First-principles data

Crystal & Symmetry & System & Theory & Remark & Result & measured \\
\hline
Mg3AsSb & Pm & substitutional tin on the arsenic site, 1 in 6 & hybrid DFT (HSE06) & doubtful & net magnetic moment of the simulation cell (spin only) 0.992 μ_B & - \\
alpha-germanium monotelluride(11-20) surface & - & 8.3 Å film & BLYP & doubtful: it includes the strain energy of another functional's geometry & surface energy per unit area -0.08 J/m2 & - \\
AuCu3-type LaPd3 & - & neutral lanthanum vacancy defect, 32-atom cell, Pd-rich & DFT (PBEsol) & doubtful & energy of formation 2.49 eV & - \\
MoPt & Pmma & - & MEAM (force field) & - & mean atomic volume 14.8 A^3/atom & - \\
ruthenium oxide (RuO2) & P4_2/mnm & (100) surface, 8.9 Å film & DFT (PBE) & - & vacuum work function 5.72 eV & RuO2 (P42/mnm): work function 5 eV (approximate, electrode) \\
sodium lanthanum oxide (NaLaO2) & - & (110) film, about 8 Å thick & DFT (PBEsol) & - & conduction band minimum below the vacuum level 1.65 eV & - \\
GeSi3 & P1 & neutral silicon vacancy defect (site 7 of 9), 24-atom cell, Si-rich & PET-OMAD-S (machine-learned potential) & - & energy of formation 2.47 eV & - \\
MgCdZnO3 & P1 & substitutional nitrogen on the oxygen site (next to 1 Cd and 3 Mg), 1 in 12 & MACE-MPA-0+D3(BJ) (machine-learned potential) & - & ΔE_sub 5.20 eV & - \\
Sc6CdIn & P-6m2 & substitutional zirconium on the scandium site (site 2 of 2), 1 in 18 & DFT (PBE) & doubtful: it includes the strain energy of another functional's geometry & ΔE_sub 0.22 eV & - \\
InAlS3 & Cm & sheet, 3 layers & PBE+D3 & doubtful & effective mass of electrons 0.42 m0 & - \\
CdHg3Sb4S8Cl4 & Pm & - & DFT (PBE) & - & mean atomic volume 25.1 A^3/atom & - \\
Ga4AsSb3(010) surface & Cm & 4.3 Å film & DFT (PBEsol) & - & conduction band minimum below the vacuum level 3.89 eV & - \\